Computed values

SnHf₂Sb₃ [P-4m2, tetragonal], +2.25% biaxial (100) strain at constant perpendicular cell length
functional: r2SCAN
lowest ω_opt(Γ) (< 0 if imaginary): 51.36 cm⁻¹

Cu₅Mg [P6/mmm, hexagonal]
functional: SevenNet-0 (machine-learned potential)
lowest ω_opt(Γ) (< 0 if imaginary): -37.86 cm⁻¹